First-principles data

* freestanding (111)-oriented cubic fluorite CeO2 (Fm-3m) film 6 cation layers thick, 1×2 cell, bare, doped with 1 Hf for Ce per 102 Å² cell, dopants in the middle layers: r2SCAN+rVV10 (remark: not checked against measurements) ⟨ECoN⟩ of Hf 8.0, average Hf–ligand distance in the first coordination shell 2.241 Å, average Bader effective charge of Hf 2.71 e, average change in bond vectors far from the dopants 0.01 Å
* alpha-Al2O3 (R-3c, #167), Re_{Al}, net spin 2 μB at charge 0 and 1 μB at charge -1: HSE06 (remark: such energies were too low in their lab check) vertical emission energy for radiative electron capture at charge state 0 1.00 eV, vertical defect-to-conduction-band transition energy, initial charge -1 3.24 eV, vertical emission energy for radiative hole capture at charge state -1 4.88 eV, vertical photoionization energy for hole emission from charge state 0 7.12 eV
* gaseous NbF5(SMe2), name: (dimethyl sulfide)pentafluoroniobium: ωB97M-V//ωB97X-D3(BJ) S 3p AO contribution to the ionized MO (vertical ionization) 75 %, H 1s AO contribution to the ionized MO (vertical ionization) 10 %, F 2p AO contribution to the ionized MO (vertical ionization) 5 %, r.m.s. radius of the orbital that loses an electron on vertical ionisation 1.7 Å
* Ti3SiC2 (P63/mmc), interstitial H, under 1 bar of H2, if no compound forms: r2SCAN (remark: not checked against measurements) log10 of the hydrogen solubility (atoms per host atom) at 100 °C -8.5, log10 of the hydrogen solubility (atoms per host atom) at 400 °C -6.3, log10 of the hydrogen solubility (atoms per host atom) at 800 °C -5.2
* interstitial H in amorphous Sn-Zn-O with an Sn/Zn atomic ratio of 1/2, mean over sites, Fermi level at the conduction band minimum, against ½H2: DD-PBE0 (remark: a learned potential made the glass; not checked against measurements) charged-state formation energy (q = +1) -0.36 eV
* splitting of chemisorbed AlH2F into adsorbed AlHF and a hydrogen adatom on Al-terminated NiAl(100): harmonic transition-state theory on RPBE//rev-vdW-DF2 200 °C forward rate constant, log10(k/s⁻¹) 9.7, 300 °C forward rate constant, log10(k/s⁻¹) 10.3, 400 °C forward rate constant, log10(k/s⁻¹) 10.8, log₁₀(k_−1/s⁻¹), reverse step, per site with θ = 1 for each reacting adsorbate, T = 300 °C 8.2, log10 γ at 300 °C, γ = reaction probability per gas-surface collision 0.0
* bare tungsten (110) substrate, band of the C-H stretch of CH bonded to two C and W (mixed with the C-H stretch of CH bonded to two C and two W; 2 modes per cell) at the reacting site after the step RuCp2 → Ru(C5H5)* + C5H5*, 1.1 nm² cell: rev-vdW-DF2 (remark: such values missed their lab check in r2SCAN+rVV10; the product may have lower forms) intensity-weighted harmonic frequency ΣI_iω_i/ΣI_i 3066 cm⁻¹
* Si dangling bond (backed by two O and one Si) with added F near the interface of SiO2 on Si(001) (model 2), 0.9 Å into the amorphous SiO2 from interface 1: r2SCAN (remark: one site in one model; a nearby site is lower; a lower state of another sort isn't counted; the site was built around H, so may be tight; a lower structure may be missing; not checked against measurements) energy gain on capture of a free F atom (positive if bound) without change of the charge state 0 6.56 eV